{"formula": "monoclinic La₂YIn₃S₆", "sg": "C2/m", "xc": "DFT-HSE06", "average distance from S to its 6 nearest neighbors [Å]": 3.053}
{"formula": "Ca5MgS6", "sg": "C2/m", "xc": "DFT-r2SCAN", "average distance from S to its 6 nearest neighbors [Å]": 2.814}